compound, system, functional, remark, "E_B(Ga 2p) − ⟨E_B(Ga 2p, defect-free film)⟩ [eV]"
InGaZnO4 in the amorphous state, "Ga atom (with a share of the trapped electrons; neighbours O at 1.89, 1.90 and 1.99 Å; nearest metal Zn at 2.58 Å; 1.32 Å from the defect) at an O vacancy (charge 0; the missing O was bonded to 2 Ga and 1 Zn; nearest metals Ga at 1.3 Å, Zn at 1.9 Å, Ga at 2.5 Å, Ga at 3.1 Å and Zn at 3.4 Å)", r2SCAN ΔSCF, not checked against measurements; a learned potential made the glass, -0.87